* C15 NbCo₂ [Fd3̄m, cubic], magnesium incorporated on the cobalt sublattice, sublattice concentration 1/16: PBEsol substitution energy E_sub 1.4 eV